compound & system & method & remark & final-state contribution to the N 1s core-level shift relative to the substrate peak [eV] \\
\hline
GaN(0001) surface with 3/4 of the topmost Ga atoms terminated by OH and the remaining 1/4 by H$_{2}$O & N atom (in C5H16NSi, which has no bond to the surface; bonded to H, 2 C and Si; donating an H bond to O) of reacted SiMe3(NMe2) (turned into C5H16NSi (with H from the slab, with no bond to the surface)), coverage 0.95 × 10¹⁴ cm⁻² & r²SCAN ΔSCF on r²SCAN+rVV10 geometries & its lab check passed, but had no case like this; the slab has an unscreened polarization field; the surface is metastable, as it has a lower form; other products may be lower & 1.70 \\